Simulation summary

## Y6As2P3S (space group C2/m, #12)
DFT-r2SCAN results
plasma frequency: 3.33 eV
rms Fermi velocity: 7.83 ×10⁵ m/s
resistivity times mean free path: 35.9 ×10⁻¹⁶ Ω m²
lowest plasma frequency: 2.90 eV
highest plasma frequency: 3.62 eV
resistivity times mean free path along best axis: 31.4 ×10⁻¹⁶ Ω m²

## Sc3Mg5 (space group Im-3m, #229)
DFT-r2SCAN results
plasma frequency: 2.75 eV
rms Fermi velocity: 3.05 ×10⁵ m/s
resistivity times mean free path: 22.3 ×10⁻¹⁶ Ω m²

## Ti2In5 (space group P4/mbm, #127)
DFT-r2SCAN results
plasma frequency: 2.31 eV
rms Fermi velocity: 3.44 ×10⁵ m/s
resistivity times mean free path: 35.1 ×10⁻¹⁶ Ω m²
lowest plasma frequency: 1.83 eV
highest plasma frequency: 3.04 eV
resistivity times mean free path along best axis: 22.2 ×10⁻¹⁶ Ω m²

## Hf2Zr3Fe2 (space group C2/m, #12)
DFT-r2SCAN results
plasma frequency: 2.72 eV
rms Fermi velocity: 2.32 ×10⁵ m/s
resistivity times mean free path: 16.8 ×10⁻¹⁶ Ω m²
lowest plasma frequency: 2.03 eV
highest plasma frequency: 3.29 eV
resistivity times mean free path along best axis: 12.0 ×10⁻¹⁶ Ω m²

## La4Mg3Co (space group P4/mmm, #123)
DFT-r2SCAN results
plasma frequency: 2.89 eV
rms Fermi velocity: 3.58 ×10⁵ m/s
resistivity times mean free path: 22.9 ×10⁻¹⁶ Ω m²
lowest plasma frequency: 2.11 eV
highest plasma frequency: 3.22 eV
resistivity times mean free path along best axis: 18.3 ×10⁻¹⁶ Ω m²

## MgAg2In2 (space group Pmmn)
DFT-r2SCAN results
plasma frequency: 6.71 eV
rms Fermi velocity: 11.8 ×10⁵ m/s
resistivity times mean free path: 13.4 ×10⁻¹⁶ Ω m²
lowest plasma frequency: 5.39 eV
highest plasma frequency: 7.51 eV
resistivity times mean free path along best axis: 10.9 ×10⁻¹⁶ Ω m²

## GdThB8 (space group Cmmm)
DFT-r2SCAN results
plasma frequency: 3.64 eV
rms Fermi velocity: 5.83 ×10⁵ m/s
resistivity times mean free path: 23.1 ×10⁻¹⁶ Ω m²
lowest plasma frequency: 2.82 eV
highest plasma frequency: 4.26 eV
resistivity times mean free path along best axis: 16.9 ×10⁻¹⁶ Ω m²

## YAg2GeSe4 (space group Cm, #8)
DFT-r2SCAN results
plasma frequency: 3.43 eV
rms Fermi velocity: 5.83 ×10⁵ m/s
resistivity times mean free path: 25.1 ×10⁻¹⁶ Ω m²
lowest plasma frequency: 1.89 eV
highest plasma frequency: 4.51 eV
resistivity times mean free path along best axis: 15.3 ×10⁻¹⁶ Ω m²

## Ba3Ag4Al2 (space group C2/m)
DFT-r2SCAN results
plasma frequency: 2.60 eV
rms Fermi velocity: 3.89 ×10⁵ m/s
resistivity times mean free path: 31.2 ×10⁻¹⁶ Ω m²
lowest plasma frequency: 2.02 eV
highest plasma frequency: 2.91 eV
resistivity times mean free path along best axis: 26.3 ×10⁻¹⁶ Ω m²

## Pd14CuSb (space group Amm2)
DFT-r2SCAN results
plasma frequency: 3.22 eV
rms Fermi velocity: 2.28 ×10⁵ m/s
resistivity times mean free path: 13.1 ×10⁻¹⁶ Ω m²
lowest plasma frequency: 2.50 eV
highest plasma frequency: 3.68 eV
resistivity times mean free path along best axis: 10.2 ×10⁻¹⁶ Ω m²

## Sr2Zn15Ga2 (space group R-3m, #166)
DFT-r2SCAN results
plasma frequency: 4.12 eV
rms Fermi velocity: 7.35 ×10⁵ m/s
resistivity times mean free path: 22.8 ×10⁻¹⁶ Ω m²
lowest plasma frequency: 4.10 eV
highest plasma frequency: 4.16 eV
resistivity times mean free path along best axis: 22.6 ×10⁻¹⁶ Ω m²

## LaPtSb (space group P63/mmc, #194)
r2SCAN+rVV10 results
plasma frequency: 1.80 eV
rms Fermi velocity: 3.49 ×10⁵ m/s
resistivity times mean free path: 64.2 ×10⁻¹⁶ Ω m²
lowest plasma frequency: 1.53 eV
highest plasma frequency: 1.92 eV
resistivity times mean free path along best axis: 56.9 ×10⁻¹⁶ Ω m²

## Nb3NiSi3 (space group C2/m)
DFT-r2SCAN results
plasma frequency: 2.77 eV
rms Fermi velocity: 2.88 ×10⁵ m/s
resistivity times mean free path: 20.4 ×10⁻¹⁶ Ω m²
lowest plasma frequency: 2.44 eV
highest plasma frequency: 3.00 eV
resistivity times mean free path along best axis: 16.3 ×10⁻¹⁶ Ω m²

## SnMo6Te6 (space group C2/m, #12)
r2SCAN+rVV10 results
plasma frequency: 1.21 eV
rms Fermi velocity: 3.20 ×10⁵ m/s
resistivity times mean free path: 145 ×10⁻¹⁶ Ω m²
lowest plasma frequency: 0.25 eV
highest plasma frequency: 2.03 eV
resistivity times mean free path along best axis: 56.2 ×10⁻¹⁶ Ω m²

## CaPtAl (space group Pnma, #62)
DFT-r2SCAN results
plasma frequency: 4.15 eV
rms Fermi velocity: 5.48 ×10⁵ m/s
resistivity times mean free path: 16.5 ×10⁻¹⁶ Ω m²
lowest plasma frequency: 2.98 eV
highest plasma frequency: 5.23 eV
resistivity times mean free path along best axis: 10.1 ×10⁻¹⁶ Ω m²

## PdPtCuIn (space group I-4m2, #119)
DFT-r2SCAN results
plasma frequency: 6.87 eV
rms Fermi velocity: 11.0 ×10⁵ m/s
resistivity times mean free path: 11.5 ×10⁻¹⁶ Ω m²
lowest plasma frequency: 5.92 eV
highest plasma frequency: 8.46 eV
resistivity times mean free path along best axis: 7.62 ×10⁻¹⁶ Ω m²

## La2MgIr2 (space group Immm, #71)
DFT-r2SCAN results
plasma frequency: 3.83 eV
rms Fermi velocity: 4.52 ×10⁵ m/s
resistivity times mean free path: 16.3 ×10⁻¹⁶ Ω m²
lowest plasma frequency: 3.64 eV
highest plasma frequency: 4.12 eV
resistivity times mean free path along best axis: 13.0 ×10⁻¹⁶ Ω m²

## Sc2RhGa3 (space group P63/mmc, #194)
DFT-r2SCAN results
plasma frequency: 1.97 eV
rms Fermi velocity: 3.11 ×10⁵ m/s
resistivity times mean free path: 43.0 ×10⁻¹⁶ Ω m²
lowest plasma frequency: 1.56 eV
highest plasma frequency: 2.61 eV
resistivity times mean free path along best axis: 26.0 ×10⁻¹⁶ Ω m²

## Y6Zn2Bi (space group Immm, #71)
DFT-r2SCAN results
plasma frequency: 1.46 eV
rms Fermi velocity: 1.98 ×10⁵ m/s
resistivity times mean free path: 49.7 ×10⁻¹⁶ Ω m²
lowest plasma frequency: 1.15 eV
highest plasma frequency: 1.75 eV
resistivity times mean free path along best axis: 40.8 ×10⁻¹⁶ Ω m²

## SrAg (space group Pnma, #62)
DFT-r2SCAN results
plasma frequency: 3.10 eV
rms Fermi velocity: 4.65 ×10⁵ m/s
resistivity times mean free path: 25.7 ×10⁻¹⁶ Ω m²
lowest plasma frequency: 2.64 eV
highest plasma frequency: 3.68 eV
resistivity times mean free path along best axis: 19.4 ×10⁻¹⁶ Ω m²

## Y4PdTe2Se (space group P2/m, #10)
r2SCAN+rVV10 results
plasma frequency: 2.68 eV
rms Fermi velocity: 3.69 ×10⁵ m/s
resistivity times mean free path: 26.6 ×10⁻¹⁶ Ω m²
lowest plasma frequency: 2.28 eV
highest plasma frequency: 3.03 eV
resistivity times mean free path along best axis: 21.1 ×10⁻¹⁶ Ω m²

## AcRuPN (space group P4/nmm)
DFT-r2SCAN results
plasma frequency: 3.80 eV
rms Fermi velocity: 5.94 ×10⁵ m/s
resistivity times mean free path: 20.6 ×10⁻¹⁶ Ω m²
lowest plasma frequency: 3.56 eV
highest plasma frequency: 3.91 eV
resistivity times mean free path along best axis: 19.0 ×10⁻¹⁶ Ω m²

## half-Heusler NiZnSb
DFT-r2SCAN results
plasma frequency: 6.82 eV
rms Fermi velocity: 9.14 ×10⁵ m/s
resistivity times mean free path: 9.82 ×10⁻¹⁶ Ω m²

## Pd2PtAl3 (space group P4/mmm, #123)
DFT-r2SCAN results
plasma frequency: 7.38 eV
rms Fermi velocity: 9.99 ×10⁵ m/s
resistivity times mean free path: 9.29 ×10⁻¹⁶ Ω m²
lowest plasma frequency: 6.68 eV
highest plasma frequency: 7.71 eV
resistivity times mean free path along best axis: 8.53 ×10⁻¹⁶ Ω m²